Computed values

r2SCAN + harmonic transition-state theory run on a Si dangling bond (backed by three C) near the interface of SiO2 on 4H-SiC(11-20), 0.8 Å into the 4H-SiC from interface 1, total charge 0, reaction: Si-H + H2O → Si-OH + H2 (remark: one path at one site in one model; more than one step, with one saddle converged; the reactants have a lower arrangement; only H's modes are counted; no tunnelling; not checked against measurements) finished: deuterium kinetic isotope effect (k_H/k_D) on the forward rate constant at 125 °C = 4.3, deuterium kinetic isotope effect (k_H/k_D) on the forward rate constant at 400 °C = 2.6